First-principles data

We ran r2SCANh on GeMgSe3Zn in #156 and found that its mean atomic volume is 20.5 Å3/atom.